Calculated properties

compound; system; method; remark; energy of reaction for ligand uptake [eV]
clean α-Al2O3(0001); reaction AlCl3(NH3)* + NH3(g) → AlCl3(NH3)2* at a top Al atom (originally bonded to 3 O), 1.37 nm² cell; RPBE//r²SCAN+rVV10; "not checked against measurements; a state may be metastable"; -0.92
fluorinated (-111) facet of m-HfO2 carrying 18.3 F per square nanometre; reaction Hf* + F* + HCOOH(g) → Hf(HCOO)* + HF(g) at a top Hf atom (originally bonded to already come out onto the surface, 6.3 Å from its site, and has 6 F), in a rebuilt form of the surface, 1.31 nm² cell; RPBE//r²SCAN+rVV10; "not checked against measurements; the surface has many rebuilt forms, and lower ones may exist; the surface is metastable, as it has a lower form"; 0.80
GaF3(01-12) surface at a six-coordinate site; reaction Ga* + F* + Sn(acac)2(g) → Ga(acac)* + SnF(acac)(g) at a top Ga atom (originally bonded to 6 F), 2.01 nm² cell; ωB97M-V//r²SCAN+rVV10; not checked against measurements; -1.47
α-AlF3(01-12) + 1 AlF3; reaction Al(Me2amd)2* + F* + H(Me2amd)(g) → Al(Me2amd)3* + HF(g) (Me2amd = N,N'-dimethylacetamidinate) at the added Al atom (originally bonded to 5 F), 1.92 nm² cell; r²SCAN+rVV10; "not checked against measurements; a state may be metastable"; 1.13
ZrF4 (β polymorph), (100) surface; reaction Zr(NH2)3* + F* + NH3(g) → Zr(NH2)4* + HF(g) at a top Zr atom (originally bonded to 6 F), 1.54 nm² cell; RPBE//r²SCAN+rVV10; "not checked against measurements; a state may be metastable"; 1.52
(010) surface of fluorinated β-Ga2O3, 11.6 F atoms/nm²; reaction Ga* + NMe3(g) → Ga(NMe3)* at a top Ga atom (originally bonded to 3 F and 2 O), 1.37 nm² cell; r²SCAN+rVV10; "not checked against measurements; the surface is metastable, as it has a lower form"; -1.92
fluorinated (-111) facet of m-ZrO2 carrying 18.0 F per square nanometre; reaction Zr(OCH3)* + F* + CH3OH(g) → Zr(OCH3)2* + HF(g) at a top Zr atom (originally bonded to already come out onto the surface, 6.4 Å from its site, and has 6 F), in a rebuilt form of the surface, 1.33 nm² cell; RPBE//r²SCAN+rVV10; "not checked against measurements; includes a rearrangement of the surface; the surface has many rebuilt forms, and lower ones may exist; the surface is metastable, as it has a lower form"; 0.56
β-ZrF4(100) carrying one extra ZrF4 formula unit; reaction Zr(CH3)3* + F* + Al(CH3)3(g) → Zr(CH3)4* + AlF(CH3)2(g) at the added Zr atom (originally bonded to 6 F), 1.54 nm² cell; RPBE//r²SCAN+rVV10; not checked against measurements; 0.69
fluorinated wurtzite ZnO(10-10), with 11.9 F per nm²; reaction Zn(NH2)* + F* + NH3(g) → Zn(NH2)2* + HF(g) at a top Zn atom (originally bonded to 4 F and 1 O), 1.34 nm² cell; RPBE//r²SCAN+rVV10; "not checked against measurements; the surface is metastable, as it has a lower form"; 0.37